DFT results

Cs8Rb9O4 in #147
functional: r2SCAN+rVV10
heat of formation: -0.64 eV/atom

Zr3B4S in #187
functional: r2SCAN meta-GGA
heat of formation: -1.23 eV/atom

SrHfSe3 in P63/mmc
functional: r2SCAN+rVV10
heat of formation: -1.71 eV/atom

(OF2)(PF5) in P21
functional: r2SCAN+rVV10
heat of formation: -1.89 eV/atom